Ca3Zn7Ga4 (C2/m) by DFT-r2SCAN → reflectivity (450 nm) 59 %, reflectivity (550 nm) 65 %, reflectivity (633 nm) 67 %, reflectivity (650 nm) 67 %
Sc6Si2BiSe3 (C2/m) by DFT-r2SCAN (remark: metallic, and in good metals electrons carry most of the heat) → Pugh's ductility index (B/G) 1.57, longitudinal elastic wave velocity (v$_l$) 5.35 km s⁻¹, transverse speed of sound 3.14 km s⁻¹, mean sound velocity v$_m$ 3.48 km s⁻¹, Debye temperature 371 K, minimum lattice thermal conductivity 0.83 W/(m K)